Computed values

Task: estimate the r2SCAN + SOC result for holes in the valence band of CaBi₂Te₄ [R3̄m, No. 166] (remark: The undoped crystal's own electrons and holes change the coefficient by 10 μV/K or more up to 10¹⁸ per cm³ at 300 K, up to 10¹⁹ at 600 K and up to 10²⁰ at 900 K, and the second set's often at heavier doping and lower temperature too. Those values, of which some even have their sign reversed, hang on the gap, and on giving electrons and holes the same relaxation time. r2SCAN usually makes a gap too narrow. HSE06 gives these bands a gap of 0.16 eV).
Answer: highest power factor normalised by the relaxation time at 900 K with a Seebeck coefficient of magnitude no less than 100 microvolts per K 11 ×10¹⁰ W/(m K² s)

Task: estimate the r2SCAN with HSE06 band edges result for the O self-interstitial in SrTeO₄ [Pbcn, No. 60] (in the growth that favours it most) (remark: further charges may be stable).
Answer: energy of formation for net charge +1 with the electron chemical potential at the VBM 0.76 eV

Q: What does r2SCAN + SOC give for BaMoCoP2 [I-4m2]?
A: The magnetocrystalline anisotropy coefficient is -0.27 MJ/m³ and the magnetic anisotropy energy (MAE) is -0.17 meV per magnetic atom.

Q: What does r2SCAN + SOC give for ThPSe [P4/nmm, No. 129] (remark: The undoped crystal's own electrons and holes change the coefficient by 10 μV/K or more up to 10²¹ per cm³ at 300 K, up to 10²¹ at 600 K and up to 10²¹ at 900 K, and the second set's often at heavier doping and lower temperature too. Those values hang on the overlap, and on giving electrons and holes the same relaxation time. r2SCAN can close a real gap)?
A: The Seebeck coefficient at zero doping and T = 300 K is 0 uV/K, the Seebeck coefficient at zero doping and T = 600 K is 1 uV/K and the Seebeck coefficient at zero doping and T = 900 K is 3 uV/K.